Calculated properties

C_{W} in 2H-tungsten diselenide was studied in DD-RSH-CAM, where its r_min(C–Se), charge state q = +1 equals 1.94 Å, its off-center displacement of C (charge state +1) equals 1.31 Å, its r_min(C–Se), charge state q = 0 equals 1.95 Å, its off-center displacement of C (charge state 0) equals 1.34 Å, its r_min(C–Se), charge state q = -1 equals 1.95 Å and its off-center displacement of C (charge state -1) equals 1.32 Å.

gaseous Ga(NH2)2⁺ (singlet, cation of: diamidogallium) was studied in ωB97X-D3(BJ), where its E_ZPE equals 1.374 eV, its min. harmonic vib. freq. equals 134 cm-1 and its harmonic wavenumber of the highest-frequency mode equals 3700 cm-1.

Within r²SCAN+rVV10//rev-vdW-DF2, an adlayer of CH3 on Mo(110) (1.12 nm² cell) is found to have an average adsorption energy per adsorbate at a coverage of 10.7 nm⁻² (negative if bound) of -1.91 eV.

Within CCSD(T)//PBE0-D3(BJ), the gas-phase reaction AsH2(NMe2) → AsH2 + NMe2 (remark: not checked against measurements) is found to have a bond dissociation enthalpy at 298 K of 228.1 kJ mol⁻¹.